1. ThCs$_2$Po$_3$ [C2/m, monoclinic]: r2SCAN+rVV10 Bader partial charge averaged over Cs sites 0.74 e, Bader partial charge averaged over Th sites 1.96 e, Bader partial charge averaged over Po sites -1.14 e
2. CaKPS$_4$ [P2$_1$/m, monoclinic]: r2SCAN+rVV10 Bader partial charge averaged over K sites 0.85 e, Bader partial charge averaged over Ca sites 1.55 e, Bader partial charge averaged over P sites 1.63 e, Bader partial charge averaged over S sites -1.01 e
3. In$_2$MnCl$_4$ [Pbam, orthorhombic]: r2SCAN+U+rVV10 Bader partial charge averaged over Mn sites 1.45 e, Bader partial charge averaged over In sites 0.77 e, Bader partial charge averaged over Cl sites -0.75 e
4. GaPt$_6$Sr$_2$Ge [C2/m, monoclinic]: DFT (r2SCAN) Bader partial charge averaged over Sr sites 1.48 e, Bader partial charge averaged over Pt sites -0.69 e, Bader partial charge averaged over Ga sites 0.64 e, Bader partial charge averaged over Ge sites 0.55 e
5. Ba2AlS4 [P-1]: r2SCAN+rVV10 Bader partial charge averaged over Ba sites 1.49 e, Bader partial charge averaged over Al sites 2.34 e, Bader partial charge averaged over S sites -1.33 e
6. CaSc2Se4 [P2/m]: r2SCAN+rVV10 Bader partial charge averaged over Ca sites 1.50 e, Bader partial charge averaged over Sc sites 1.81 e, Bader partial charge averaged over Se sites -1.28 e
7. SmAuSb2 [P4/nmm]: r2SCAN+rVV10 Bader partial charge averaged over Sm sites 1.54 e, Bader partial charge averaged over Au sites -0.58 e, Bader partial charge averaged over Sb sites -0.48 e
8. Li2FeSnO4 [C2/c]: r2SCAN+U Bader partial charge averaged over Li sites 0.91 e, Bader partial charge averaged over Fe sites 1.41 e, Bader partial charge averaged over Sn sites 2.47 e, Bader partial charge averaged over O sites -1.43 e